## ScPtPdZn(1 0 0) slab (I-4m2), 8.2 Å film
PBEsol+DMFT results
calculated band gap: 0.00 eV

## ZrTiSn(10-10) slab (P-62m), 6.4 Å film
HSE06 results
calculated band gap: 0.00 eV

## K2MnCl4Br2 (I4/mmm)
vdW-DF-C09 results
calculated band gap: 0.71 eV

## La2YScO6 (P21/c)
OFR2 results
calculated band gap: 4.30 eV

## NiAl12(0 0 1) slab (Im-3), 11.2 Å film
r2SCAN+rVV10 results
calculated band gap: 0.00 eV

## Sn2TiTe5Se (Cm)
HSE06 results
calculated band gap: 0.00 eV

## Y3Zn2Al3 (Cmcm), (110) surface, 8.1 Å film
HSEsol results
calculated band gap: 0.00 eV

## KRbSe2O8F2 (P1)
HSE06 results
calculated band gap: 5.28 eV

## Nb2Te3 (P21/m), (010) surface, 7.2 Å film
r2SCAN results
calculated band gap: 0.00 eV

## Au4In2SnSb(1 0 0) slab (I4/mmm), 14.0 Å film
HSE06 results
calculated band gap: 0.00 eV

## Zr4AlAs(1 0 1) slab (P4/mcc), 8.4 Å film
HSE06 results
calculated band gap: 0.00 eV

## TiGeO4 (I-4m2)
LDA results
calculated band gap: 2.47 eV

## Au4Cu (I4/m)
vdW-DF-cx results
calculated band gap: 0.00 eV

## AgInSn(11-20) slab (R3m), 5.0 Å film
optB88-vdW results
calculated band gap: 0.00 eV

## AlCu, (010) film, about 8 Å thick (on the ordered crystal's own axes), with Sn for the outermost Al
HSE06 results
calculated band gap: 0.00 eV

## Sr2SbBr, (001) thin film, about 10 Å thick ({100} on the underlying cubic axes)
GW (G0W0@r2SCAN) results
calculated band gap: 2.57 eV